{"formula": "Ga3AlNSb3", "sg": "Cm", "xc": "r²SCAN", "average N-site bond length (4 nearest neighbors) [Å]": 2.103}
{"formula": "Al2InNAs2", "sg": "Cm, #8", "xc": "r²SCAN", "average N-site bond length (4 nearest neighbors) [Å]": 2.066}
{"formula": "Al3In5N8", "sg": "Cm, #8", "xc": "HSE", "average N-site bond length (4 nearest neighbors) [Å]": 2.062}
{"formula": "Ga3AlN3As", "sg": "Cm", "xc": "r²SCAN", "average N-site bond length (4 nearest neighbors) [Å]": 1.997}
{"formula": "AlGaIn2N4", "sg": "Pm, #6", "xc": "HSE", "average N-site bond length (4 nearest neighbors) [Å]": 2.045}
{"formula": "Al2Ga2NSb3", "sg": "Cm, #8", "xc": "r²SCAN", "average N-site bond length (4 nearest neighbors) [Å]": 2.091}
{"formula": "Ga3InN3As", "sg": "Cm, #8", "xc": "r²SCAN", "average N-site bond length (4 nearest neighbors) [Å]": 2.050}